DFT results

CdLiPS<sub>4</sub> in I-4 by DFT (r2SCAN) -> electron DOS effective mass 1.6 m_0, conduction-band effective DOS at 300 K 5.2e+19 cm^-3, energy distance from the lowest conduction band to the next 0.83 eV, hole effective mass 1.3 m_0, valence-band density-of-states effective mass 1.9 m_0, N<sub>V</sub> (300 K) 6.7e+19 cm^-3
Pr3NS3 in Pnma by DFT (r2SCAN) -> electron DOS effective mass 0.60 m_0, conduction-band effective DOS at 300 K 1.2e+19 cm^-3, energy distance from the lowest conduction band to the next 0.32 eV, hole effective mass 1.7 m_0, valence-band density-of-states effective mass 1.6 m_0, N<sub>V</sub> (300 K) 4.9e+19 cm^-3
Na<sub>2</sub>CsAs in Pmmn by r2SCAN+rVV10 -> electron DOS effective mass 0.15 m_0, conduction-band effective DOS at 300 K 1.5e+18 cm^-3, energy distance from the lowest conduction band to the next 0.71 eV, hole effective mass 1.2 m_0, valence-band density-of-states effective mass 2.1 m_0, N<sub>V</sub> (300 K) 7.9e+19 cm^-3
K3AuSe13 in P2/c by r2SCAN+rVV10 -> electron DOS effective mass 1.1 m_0, conduction-band effective DOS at 300 K 2.9e+19 cm^-3, energy distance from the lowest conduction band to the next 0.26 eV, hole effective mass 2.2 m_0, valence-band density-of-states effective mass 2.4 m_0, N<sub>V</sub> (300 K) 9.5e+19 cm^-3
SnGeVO<sub>6</sub> in P4<sub>2</sub>nm by r2SCAN+U -> electron DOS effective mass 6.1 m_0, conduction-band effective DOS at 300 K 3.7e+20 cm^-3, energy of the next same-spin conduction band above the lowest conduction band 0.26 eV, hole effective mass 6.7 m_0, valence-band density-of-states effective mass 13 m_0, N<sub>V</sub> (300 K) 1.2e+21 cm^-3
WRbBr<sub>6</sub> in C2/c by r2SCAN+U+rVV10 -> electron DOS effective mass 2.5 m_0, conduction-band effective DOS at 300 K 9.7e+19 cm^-3, energy of the next same-spin conduction band above the lowest conduction band 0.00 eV, separation between the spin-up and spin-down conduction band minima 0.78 eV, hole effective mass 2.3 m_0, valence-band density-of-states effective mass 1.6 m_0
(NH<sub>4</sub>)<sub>4</sub>(CO<sub>3</sub>)(HCO<sub>3</sub>)<sub>2</sub>·H<sub>2</sub>O in Fmm2 by r2SCAN+rVV10 -> electron DOS effective mass 0.64 m_0, conduction-band effective DOS at 300 K 1.3e+19 cm^-3, energy distance from the lowest conduction band to the next 1.08 eV, hole effective mass 11 m_0, valence-band density-of-states effective mass 14 m_0, N<sub>V</sub> (300 K) 1.3e+21 cm^-3
NdPrCl<sub>3</sub> in C2/m by r2SCAN+rVV10 -> electron DOS effective mass 4.2 m_0, conduction-band effective DOS at 300 K 2.2e+20 cm^-3, energy distance from the lowest conduction band to the next 0.11 eV, hole effective mass 2.9 m_0, valence-band density-of-states effective mass 4.0 m_0, N<sub>V</sub> (300 K) 2e+20 cm^-3
Ac<sub>2</sub>CeNa<sub>3</sub>S<sub>6</sub> in C2/m by r2SCAN+rVV10 -> electron DOS effective mass 4.8 m_0, conduction-band effective DOS at 300 K 2.7e+20 cm^-3, energy of the next same-spin conduction band above the lowest conduction band 0.00 eV, separation between the spin-up and spin-down conduction band minima 0.07 eV, valence-band density-of-states effective mass 20 m_0, N<sub>V</sub> (300 K) 2.2e+21 cm^-3
VKRbSe<sub>2</sub>S in C2/m by r2SCAN+rVV10 -> electron DOS effective mass 2.3 m_0, conduction-band effective DOS at 300 K 8.7e+19 cm^-3, energy distance from the lowest conduction band to the next 0.48 eV, hole effective mass 4.1 m_0, valence-band density-of-states effective mass 8.7 m_0, N<sub>V</sub> (300 K) 6.5e+20 cm^-3
AlAgO<sub>2</sub> in Pna2<sub>1</sub> by DFT (r2SCAN) -> electron DOS effective mass 0.39 m_0, conduction-band effective DOS at 300 K 6.1e+18 cm^-3, energy distance from the lowest conduction band to the next 3.32 eV, hole effective mass 3.3 m_0, valence-band density-of-states effective mass 5.2 m_0, N<sub>V</sub> (300 K) 3e+20 cm^-3
AuAg<sub>3</sub>O<sub>2</sub> in R-3m by DFT (r2SCAN) -> electron DOS effective mass 2.5 m_0, conduction-band effective DOS at 300 K 1e+20 cm^-3, energy distance from the lowest conduction band to the next 1.56 eV, hole effective mass 0.61 m_0, valence-band density-of-states effective mass 1.3 m_0, N<sub>V</sub> (300 K) 3.8e+19 cm^-3